Within r2SCAN+SOC, ZnPd3Ca2 in R-3m is found to have a density of states within about 0.4 eV of the Fermi energy of 0.328 states/eV per atom.